DFT results

## Au1 Ir1 V6 [No. 200], neutral iridium on the gold site (Ir_Au), 32-atom supercell
HSE06 results
mean density of states in a window of roughly ±0.4 eV centred on EF: 0.686 states/eV per atom

## As1 C2 Hf4 In1 [No. 187], (11-20)-oriented surface, film thickness 8.3 Å
LDA results
work function φ: 3.9 eV

## Cl6 Cs1 Mn1 V1 [No. 149], (11-20)-oriented surface, film thickness 6.3 Å
r²SCAN results
EA: 5.0 eV

## Au1 Sb1 [No. 62], (001)-oriented surface, film thickness 11.2 Å
r²SCAN results
remark: doubtful
work function φ: 4.9 eV